Computed values

indium antimonate (P21/c); r2SCAN meta-GGA; volume: 12.0 Å³ per atom
X1-lanthanum monosilicate; r2SCAN meta-GGA; bulk over shear modulus: 1.82; longitudinal sound speed: 5.52 km/s; transverse sound speed: 3.11 km/s; mean sound speed: 3.46 km/s; Debye temperature: 420 K; minimum lattice thermal conductivity: 1.1 W/(m K)